First-principles data

crystal & space group & case & method & result \\
\hline
V2N (divanadium nitride) & P-31m, trigonal & Be hopping between interstitial positions & r2SCAN & q_Bader(Be) at the transition state 0.54 e; μ(Be) at the transition state 0 Bohr magnetons; relaxation volume ΔV_rel at the transition state 7.7 Å^3; minimum Be-V distance at the transition state 1.92 angstrom; minimum Be-N distance at the transition state 2.48 angstrom \\
TiC (titanium carbide) & Fm-3m, cubic & Be hopping between interstitial positions & r2SCAN & net atomic charge of Be from Bader analysis, lowest-energy state 1.57 e; magnetic moment of Be in the lowest-energy state 0 Bohr magnetons; defect relaxation volume in the ground state 8.1 Å^3; shortest Be-C distance in the lowest-energy state 1.81 angstrom; shortest Be-Ti distance in the lowest-energy state 2.09 angstrom \\
Ag (silver) & Fm-3m, cubic & vacancy-mediated Be diffusion, on Ag's site, paired with a vacancy of Ag & r2SCAN & net atomic charge of Be from Bader analysis, lowest-energy state 0.76 e; magnetic moment of Be in the lowest-energy state 0 Bohr magnetons; defect relaxation volume in the ground state -12.8 Å^3; shortest Be-Ag distance in the lowest-energy state 2.78 angstrom \\
CuAu-I ordered InGaAs2 & P-4m2 & Be on Ga's site next to S on As's site, In and Ga in alternate (001) planes (the real alloy is mostly random), charge 0, atom: Be with 1 S at 2.31 Å and 3 As at 2.31 to 2.32 Å, part of the defect & r2SCAN & ground-state Bader charge of Be 1.56 e \\
Ni2Al3 & P-3m1 & Be migration by the vacancy mechanism, on Al's site, paired with a vacancy of Al & r2SCAN & q_Bader(Be) at the transition state 1.37 e; μ(Be) at the transition state 0 Bohr magnetons; relaxation volume ΔV_rel at the transition state -6.5 Å^3; minimum Be-Ni distance at the transition state 2.31 angstrom; minimum Be-Al distance at the transition state 2.65 angstrom \\
wurtzite beryllium oxide & P63mc, hexagonal & complex of a F atom occupying an O lattice site and the Be vacancy (F_O–V_Be), charge -1, atom: Be with 3 O at 1.60 to 1.63 Å and 1 F at 1.68 Å, 1.7 Å from the defect & r2SCAN & ground-state Bader charge of Be 1.73 e; Be Bader charge variation ΔQ with respect to the perfect lattice 0.01 e \\
Ru1 Ti1 & Pm-3m, cubic & Be atom occupying a Ru lattice site (Be_Ru) & r2SCAN & net Bader charge of beryllium 0.12 e; local magnetic moment on Be 0 Bohr magnetons; defect relaxation volume -2.0 Å^3; shortest Be-Ti interatomic distance 2.64 angstrom; shortest Be-Ru interatomic distance 3.03 angstrom \\